{"compound": "YSc2H3I6", "space_group": "Cm, No. 8", "method": "DFT (r2SCAN)", "remark": "doubtful: it includes the strain energy of another functional's geometry", "ΔE_mix vs. R3m ScHI2 and R3m YHI2 [meV atom⁻¹]": 7.435}